Simulation summary

At the WC level, MoTaS2Se2 (No. 156) shows a D(E) averaged from about 0.2 eV below to about 0.2 eV above E_F of 0.431 states/eV per atom. According to SevenNet-0 (machine-learned potential), CrMoN2 (chromium molybdenum nitride) (No. 156) (sheared by +2.25% between the [11-20] and [0001] axes) has a strain energy per atom of -4.413 meV per atom and a shear stress of 0.972 GPa.